Calculated properties

α-quartz SiO2, Al_Si-Cu_i associate, C1 geometry, q = +1
functional: HSE06 at r²SCAN's lattice
mean Al–O distance (defect Al to 2 O neighbours): 1.679 Å

cubic Y2O3 [No. 206], Al_Y-Hf_Y associate, C1 geometry, q = -1
functional: RPBE at r²SCAN's lattice
mean Al–O distance (defect Al to 2 O neighbours): 1.802 Å